| Compound | Space group | Theory | Shear modulus [GPa] | Elastic modulus (E) [GPa] |
|---|---|---|---|---|
| Ir2AgGa | P4/mmm | r²SCAN | 80 | 212 |
| CsTiVF6 | Imma | r2SCAN+U | 23 | 59 |
| Hf3SnN | Cmcm | r²SCAN | 59 | 158 |
| SrRuO4 | I41/a | r2SCAN+U | 27 | 72 |
| Y7Ga2Te2 | Imm2 | r2SCAN+rVV10 | 35 | 89 |
| NiAsO3 | P-1 | r2SCAN+U | 53 | 135 |
| BaTi4Se8 | R-3m | r2SCAN+rVV10 | 22 | 56 |
| MnTi2S6 | P-31m | r²SCAN | 19 | 47 |
| SrCuBi | P63/mmc | r2SCAN+rVV10 | 34 | 82 |
| Ga3O3N | R-3m | r²SCAN | 110 | 281 |
| Li4Sn3 | Immm | r²SCAN | 21 | 52 |
| La3In2Ga3O12 | Ia-3d | r²SCAN | 65 | 171 |
| BaHf4N6 | Cmcm | r2SCAN+rVV10 | 114 | 286 |
| Pt3Te2 | R32 | r²SCAN | 38 | 102 |
| Sn4SbTe3 | R-3m | r2SCAN+rVV10 | 24 | 61 |
| Ti5MoN6 | C2/m | r²SCAN | 181 | 454 |
| Hg5TeSe4 | I-4 | r2SCAN+rVV10 | 13 | 35 |
| 1T-CoTe2 | - | r2SCAN+rVV10 | 25 | 65 |
| RaSi2O5 | C2/c | r²SCAN | 34 | 84 |
| ZnSc2O4 spinel | - | r²SCAN | 80 | 207 |
| CsAgNpS3 | Cmcm | r2SCAN+rVV10 | 23 | 58 |
| Hf4Zr4N5 | Pmm2 | r²SCAN | 92 | 240 |
| Fe6Ge2Si | P-62m | r²SCAN | 68 | 180 |
| Hg7In | Fm-3m | r²SCAN | 4 | 11 |
| CuAl3As2Se2 | P-4m2 | r2SCAN+rVV10 | 37 | 94 |
| Ge2SeS2 | Cc | r2SCAN+rVV10 | 7 | 19 |
| MnFe3Al4 | I4/mmm | r²SCAN | 57 | 147 |
| Sc2GaGe | Amm2 | r²SCAN | 64 | 156 |
| Ruddlesden–Popper K2La2Ti3O10 | - | r²SCAN | 60 | 154 |
| Cu2SnTe3 | Imm2 | r²SCAN | 23 | 61 |
| CuNi2TeO6 | P1 | r2SCAN+U | 67 | 177 |
| CuMg2AlTe4 | I-42m | r2SCAN+rVV10 | 18 | 47 |